{"compound": "freestanding ZnO thin film with (0001) orientation and 7 cation layers derived from the wurtzite structure (P63mc)", "system": "2×2 cell, with 2 × (OH⁻ added on the positive face and H⁺ added on the negative face), doped with 1 In for Zn and 1 N for O per 36 Å² cell, dopants in the outermost cation layer at the polarization's negative face", "method": "LDA on r²SCAN+rVV10 geometries", "remark": "not checked against measurements", "solution energy (taking up bixbyite In2O3 and NH3 and giving off wurtzite ZnO and H2O) [eV per In]": 0.978}